Calculated properties

When the TiN–HfO2–SiO2 heterostructure with 2.3 nm of HfO2, 0.5 nm of SiO2 and an oxygen plane hosting 3 N is calculated with PBEsol interface line-up with HSE06 oxide band edges, the effective workfunction is 4.17 eV.

We ran PBEsol interface line-up with HSE06 oxide band edges on WC/HfO2 (2.6 nm)/SiO2 (0.5 nm) with 1 Y in the cap plane and 2 C in the oxygen plane and found that its effective workfunction is 4.73 eV.

We ran PBEsol interface line-up with HSE06 oxide band edges on the ZrN electrode on 1.8-nm-thick HfO2 and 0.7-nm-thick SiO2 with 1 zirconium atom(s) in the capping plane, 3 oxygen-plane and 4 contact-plane sites unoccupied, and 2 carbon atom(s) in the second plane and found that its effective workfunction is 4.57 eV.